{"compound": "LaF3(0001)", "system": "top La atom (originally bonded to 9 F) carrying 3 OiPr (the surface has 3 F fewer), 1.33 nm² cell", "method": "r2SCAN+rVV10", "Bader charge of the La atom [e]": 2.35, "total ligand charge by Bader partitioning [e]": -2.16, "outward displacement of the La atom [Å]": 0.07, "shortest bond distance from the La atom to the surface [Å]": 2.46, "N_b(La–surface), remaining": 6}
{"compound": "Zn2SnO4", "space_group": "P4122", "system": "La on Sn's site", "method": "r²SCAN", "Bader charge of the La atom in charge state -1 [e]": 2.07}